Computed values

formula & system & theory & remark & energy change on filling the oxygen vacancy from ½F2 (charge 0 before and +1 after, Fermi level at the conduction band edge, negative if favourable) [eV] & energy change on filling the oxygen vacancy from ½F2 (charge +2 before and +1 after, Fermi level at the conduction band edge, negative if favourable) [eV] \\
\hline
F_O in a-InGaZnO4 & original O-site coordination: 1 Ga + 3 In at 1.83, 2.11, 2.18 and 2.27 Å, respectively & r²SCAN & a learned potential made the glass; not checked against measurements; one site in one model & -4.86 & -4.98 \\